Computed values

| compound | space group | system | theory | remark | isotropic ¹⁴N hyperfine coupling a [MHz] | axial ¹⁴N hyperfine coupling b (A∥ = a + 2b) [MHz] | quadrupole coupling eQVzz/h of ¹⁴N [MHz] | field-gradient asymmetry η | net spin on the atom (in its Voronoi cell) [electrons] | net s spin on the atom (in its PAW sphere) [electrons] |
|---|---|---|---|---|---|---|---|---|---|---|
| monoclinic HfO₂ | No. 14 | defect pair of nitrogen on the oxygen site and sulfur on the oxygen site, charge 0, spin 1/2, on the O site with 4 Hf at a mean 2.20 Å and the O site with 3 Hf at a mean 2.08 Å, about C1 symmetry, nucleus: N with 4 Hf at 2.14 to 2.33 Å, part of the defect and with the most spin | HSE06 | this charge is never the stable one | 33.2 | 21.9 | 3.72 | 0.08 | 0.449 | 0.017 |